Task: estimate the MACE-MPA-0 (machine-learned potential) result for SnSiO4 (space group C2) (+0.75% uniaxial strain along [010]).
Answer: mean atomic volume 18.8 Å3/atom